First-principles data

- ScCr2AlO6 in R3, +1.6% uniaxial strain along [0001]: HSE06+BSE binding energy of the lowest direct exciton 2.251 eV
- lithium neodymium selenide LiNdSe2 in R-3m, rhombohedral: r2SCAN lowest optical phonon at the zone centre (negative if imaginary) 117.8 cm⁻¹
- Ag1 Po2 Y1 in R-3m, rhombohedral: PBEsol volume 30 Å³/atom
- chromium sulfide CrS2 in P-3m1, trigonal: HSE06 net magnetic moment 0.7 μB/atom
- ZnGeTe in P3m1, on the lattice of HgGeTe: r2SCAN+rVV10 elastic constant C11 21.92 GPa, elastic constant C12 -14.62 GPa, elastic constant C13 -19.52 GPa, elastic constant C33 -6.12 GPa, elastic constant C44 -12.11 GPa
- nevskite (BiSe) in P-3m1, trigonal, under +1.5% shear between [11-20] and [0001]: r2SCAN+D3(BJ) energy relative to the unstrained cell 0.414 meV/atom, shear stress 0.313 GPa
- lanthanum lutetium bismuth antimonide La3LuBiSb3 in Amm2, orthorhombic: PET-OMat-S (machine-learned potential) bulk modulus 51 GPa
- Zn2LaBiO6 in R-3, +3.6% shear strain between [11-20] and [1-100]: r2SCAN mean electron effective mass 0.49 m_e
- AgAlTe2 in I-42d, -1.5% biaxial strain in the (100) plane: PBEsol mean electron effective mass 0.10 m_e
- intermetallic Fe4PtPd in F-43m, cubic, ε = +2% along [001], all other strain components zero: MACE-MPA-0 (machine-learned potential) energy relative to the unstrained cell 4.020 meV/atom, uniaxial stress, positive in tension 4.795 GPa
- In4B2N5As in P3m1: rev-vdW-DF2 volume 14 Å³/atom
- hafnium zirconium oxide HfZrO4 in Cmmm, orthorhombic: MS2 volume 13 Å³/atom